{"compound": "bare amorphous HfO2 surface", "system": "MoO2Cl2 adsorbed on a full inhibitor layer of aniline (bound by aniline → C6H6N* + H*; 1.7 per nm²), less one molecule per cell,, lateral cell area 1.19 nm², under 10 Pa of gas", "method": "transition-state theory on rev-vdW-DF2//r²SCAN+rVV10", "remark": "not checked against measurements; one patch of a glass that a learned potential made; the reference layer relaxed to a lower form; with estimated vibrations", "log10(equilibrium coverage) of the molecularly adsorbed species at 400 °C, as a fraction of sites and with reactions neglected": -1.2}
{"compound": "amorphous SiO2 with 4.1×10¹⁴ OH/cm²", "system": "reaction Ru(tmm)(CO)3 → Ru(tmm)(CO)2* + CO (Ru(tmm)(CO)3 = tricarbonyl(trimethylenemethane)ruthenium) at a full inhibitor layer of 1,3-diisopropylimidazol-2-ylidene (bound by IiPr + H* → C9H17N2*; 0.7 per nm²), lateral cell area 1.45 nm², under 10 Pa of gas", "method": "transition-state theory on r²SCAN+rVV10", "remark": "not checked against measurements; an unconfirmed saddle; one patch of a glass that a learned potential made; the slab has a lower form; with estimated vibrations", "log10 A (s⁻¹), reaction from the adsorbed state, 250 °C": 11.9, "log10 of the first-order rate constant for reaction of the adsorbed species, in s⁻¹, at 250 °C": -4.4}